formula & case & theory & remark & result \\
\hline
Ga-Zn-O in the amorphous phase (Ga:Zn at. ratio 2:1) & Ga atom (bonded to 4 O; 3.06 Å from the defect) at interstitial H (charge +1; as a hydroxyl; nearest metals Ga at 2.2 Å, Ga at 2.4 Å, Ga at 2.6 Å, Ga at 3.1 Å and Zn at 3.3 Å) & r2SCAN & such values missed their lab check; a learned potential made the glass & quadrupole coupling C_Q of ⁷¹Ga -15.5 MHz; field-gradient asymmetry η 0.78 \\
In-Ga-O in the amorphous phase (In:Ga at. ratio 1:1) & Ga atom (bonded to 4 O; 2.77 Å from the defect) at an O vacancy with one H 2.1 Å away (charge -1; as H on metal; the missing O was bonded to 3 Ga; the metals nearest to the vacant site are Ga at 1.7 Å, In at 1.7 Å, Ga at 2.7 Å, Ga at 3.3 Å and Ga at 3.4 Å) & HSE06 on r2SCAN geometries & such values missed their lab check; a learned potential made the glass; metals trap two of the electrons, and in HSE06 such forms are almost never as stable as charge +1; includes a lasting rearrangement of the glass & quadrupole coupling C_Q of ⁷¹Ga 13.3 MHz \\
In-Ga-O in the amorphous phase (In:Ga at. ratio 1:2) & Ga atom (bonded to 5 O; 2.41 Å from the defect) at an O vacancy (charge +2; the missing O was bonded to 2 In and 2 Ga; nearest metals In at 2.0 Å, Ga at 2.3 Å, Ga at 2.4 Å, In at 2.5 Å and In at 3.5 Å) & HSE06 on r2SCAN geometries & such values missed their lab check; a learned potential made the glass & quadrupole coupling C_Q of ⁷¹Ga 18.0 MHz \\
In-Ga-O in the amorphous phase (In:Ga at. ratio 1:5) & Ga atom (bonded to 5 O; 3.50 Å from the defect) at interstitial H (charge -1; as H on metal; nearest metals Ga at 1.5 Å, Ga at 3.0 Å, Ga at 3.0 Å, Ga at 3.2 Å and Ga at 3.3 Å) & LAK on r2SCAN geometries & such values missed their lab check; a learned potential made the glass; usually not the lowest form at this charge & quadrupole coupling C_Q of ⁷¹Ga -9.0 MHz \\
amorphous oxide with a metal composition of In:Ga:Zn = 2:1:1 & Ga atom (bonded to 5 O at 1.82 to 2.31 Å), defect-free, quenched sample 8 & LAK on r2SCAN geometries & such values missed their lab check; a learned potential made the glass & quadrupole coupling C_Q of ⁷¹Ga -21.9 MHz \\
amorphous oxide with a metal composition of In:Ga:Zn = 2:3:1 & Ga atom (bonded to 4 O at 1.86 to 1.90 Å), defect-free, quenched sample 5 & LAK on r2SCAN geometries & such values missed their lab check; a learned potential made the glass; the sign means little, as η is near 1 & quadrupole coupling C_Q of ⁷¹Ga -13.6 MHz \\
amorphous Ga2O3 & Ga atom (bonded to 4 O at 1.81 to 1.95 Å), defect-free, quenched sample 5 & LAK on r2SCAN geometries & such values missed their lab check; a learned potential made the glass & quadrupole coupling C_Q of ⁷¹Ga -23.6 MHz \\
Ga-Zn-O in the amorphous phase (Ga:Zn at. ratio 1:1) & Ga atom (bonded to 4 O; 2.43 Å from the defect) at interstitial H (charge -1; as a hydroxyl; nearest metals Ga at 2.4 Å, Ga at 2.6 Å, Zn at 2.7 Å, Ga at 2.8 Å and Ga at 2.8 Å) & r2SCAN & such values missed their lab check; a learned potential made the glass; metals trap two of the electrons & quadrupole coupling C_Q of ⁷¹Ga 19.8 MHz; field-gradient asymmetry η 0.45 \\
amorphous Ga-Zn oxide (Ga:Zn = 5:1) & Ga atom (with a share of the trapped electrons; neighbours O at 1.91, 1.92, 2.10 and 2.17 Å; nearest metal Ga at 2.40 Å; 4.66 Å from the defect) at interstitial H (charge -1; as a hydroxyl; nearest metals Ga at 2.3 Å, Ga at 2.4 Å, Ga at 2.4 Å, Zn at 2.7 Å and Ga at 3.1 Å) & HSE06 on r2SCAN geometries & such values missed their lab check; a learned potential made the glass; metals trap two of the electrons; includes a lasting rearrangement of the glass & quadrupole coupling C_Q of ⁷¹Ga -32.3 MHz; field-gradient asymmetry η 0.28 \\
a-InGaZnO4 obtained at a quenching rate of 3 K ps⁻¹ & Ga atom (bonded to 5 O; 3.80 Å from the defect) at interstitial H (charge -1; as H on metal; nearest metals In at 1.8 Å, Zn at 2.5 Å, Ga at 2.9 Å, In at 3.1 Å and Ga at 3.1 Å) & r2SCAN & such values missed their lab check; a learned potential made the glass; usually not the lowest form at this charge; includes a lasting rearrangement of the glass & quadrupole coupling C_Q of ⁷¹Ga 10.5 MHz; field-gradient asymmetry η 0.27 \\
In-Ga-O in the amorphous phase (In:Ga at. ratio 2:1) & Ga atom (bonded to 5 O; 3.47 Å from the defect) at an O vacancy holding two H (charge +2; as one H on metal and a hydroxyl; the missing O was bonded to 2 In and 2 Ga; nearest metals Ga at 1.9 Å, In at 2.2 Å, In at 2.3 Å, Ga at 3.3 Å and Ga at 3.5 Å) & r2SCAN & such values missed their lab check; a learned potential made the glass & quadrupole coupling C_Q of ⁷¹Ga 16.4 MHz; field-gradient asymmetry η 0.62 \\
amorphous In-Ga-Zn oxide (In:Ga:Zn = 1:4:1) & Ga atom (bonded to 6 O; to 5 O without the defect; 2.50 Å from the defect) at interstitial H (charge -1; as a hydroxyl; nearest metals In at 2.4 Å, Ga at 2.5 Å, Ga at 2.7 Å, In at 2.8 Å and In at 2.8 Å) & LAK on r2SCAN geometries & such values missed their lab check; a learned potential made the glass; metals trap two of the electrons, and in HSE06 such forms are almost never as stable as charge +1; includes a lasting rearrangement of the glass & quadrupole coupling C_Q of ⁷¹Ga 12.2 MHz \\
amorphous In-Ga-Zn oxide (In:Ga:Zn = 1:2:1) & Ga atom (bonded to 5 O; 3.43 Å from the defect) at interstitial H (charge -1; as H on metal; nearest metals Ga at 1.5 Å, Ga at 2.6 Å, Ga at 2.8 Å, Ga at 3.4 Å and Zn at 3.4 Å) & r2SCAN & such values missed their lab check; a learned potential made the glass; usually not the lowest form at this charge; includes a lasting rearrangement of the glass & quadrupole coupling C_Q of ⁷¹Ga 9.5 MHz; field-gradient asymmetry η 0.89 \\
Ga-Zn-O in the amorphous phase (Ga:Zn at. ratio 1:5) & Ga atom (bonded to 4 O; to 5 O without the defect; 2.42 Å from the defect) at an O vacancy (charge 0; the missing O was bonded to 1 Ga and 2 Zn; nearest metals Zn at 1.6 Å, Zn at 1.6 Å, Ga at 2.4 Å, Zn at 2.7 Å and Zn at 2.8 Å) & r2SCAN & such values missed their lab check; a learned potential made the glass & quadrupole coupling C_Q of ⁷¹Ga 21.3 MHz; field-gradient asymmetry η 0.24 \\
In-Ga-O in the amorphous phase (In:Ga at. ratio 3:1) & Ga atom (bonded to 5 O; 3.46 Å from the defect) at an O vacancy with one H 3.2 Å away (charge -1; as H on metal; the missing O was bonded to 4 In; the metals nearest to the vacant site are In at 1.8 Å, In at 1.8 Å, In at 2.4 Å, In at 3.8 Å and In at 3.8 Å) & LAK on r2SCAN geometries & such values missed their lab check; a learned potential made the glass; metals trap two of the electrons, and in HSE06 such forms are almost never as stable as charge +1 & quadrupole coupling C_Q of ⁷¹Ga 20.4 MHz \\
amorphous oxide with a metal composition of In:Ga:Zn = 1:3:2 & Ga atom (bonded to 4 O; 3.91 Å from the defect) at interstitial H (charge +1; as a hydroxyl; nearest metals Zn at 2.2 Å, Zn at 2.4 Å, In at 2.6 Å, Zn at 2.6 Å and Ga at 2.9 Å) & r2SCAN & such values missed their lab check; a learned potential made the glass & quadrupole coupling C_Q of ⁷¹Ga -28.0 MHz; field-gradient asymmetry η 0.31 \\
amorphous oxide with a metal composition of In:Ga:Zn = 1:1:2 & Ga atom (bonded to 4 O; 3.80 Å from the defect) at an O vacancy (charge 0; the missing O was bonded to 2 Ga and 1 Zn; nearest metals Ga at 1.5 Å, Ga at 1.7 Å, Zn at 2.0 Å, Zn at 3.5 Å and Ga at 3.6 Å) & HSE06 on r2SCAN geometries & such values missed their lab check; a learned potential made the glass & quadrupole coupling C_Q of ⁷¹Ga -9.9 MHz \\
Ga-Zn-O in the amorphous phase (Ga:Zn at. ratio 1:2) & Ga atom (bonded to 4 O at 1.86 to 1.87 Å), defect-free, quenched sample 3 & LAK on r2SCAN geometries & such values missed their lab check; a learned potential made the glass; the sign means little, as η is near 1 & quadrupole coupling C_Q of ⁷¹Ga -10.4 MHz \\
amorphous oxide with a metal composition of In:Ga:Zn = 3:1:2 & Ga atom (bonded to 4 O; 4.00 Å from the defect) at interstitial H (charge -1; as H on metal; nearest metals Zn at 1.6 Å, Zn at 1.8 Å, Zn at 3.0 Å, Zn at 3.6 Å and Ga at 3.7 Å) & HSE06 on r2SCAN geometries & such values missed their lab check; a learned potential made the glass; usually not the lowest form at this charge; includes a lasting rearrangement of the glass & quadrupole coupling C_Q of ⁷¹Ga -15.4 MHz \\
amorphous oxide with a metal composition of In:Ga:Zn = 1:3:6 & Ga atom (bonded to 4 O; 2.75 Å from the defect) at interstitial H (charge -1; as H on metal; nearest metals Zn at 1.7 Å, Ga at 1.9 Å, Ga at 2.8 Å, In at 2.8 Å and Zn at 2.9 Å) & r2SCAN & such values missed their lab check; a learned potential made the glass; usually not the lowest form at this charge & quadrupole coupling C_Q of ⁷¹Ga 21.0 MHz; field-gradient asymmetry η 0.21 \\